CCSD(T)//ωB97X-D3(BJ) gives the gas-phase ion-pair formation e⁻ + Bi(NMe2)2 → Bi(NMe2)⁻ + NMe2⁺ (rearranged) + e⁻ (remark: not checked against measurements) a thermochemical threshold at 0 K of 6.10 eV.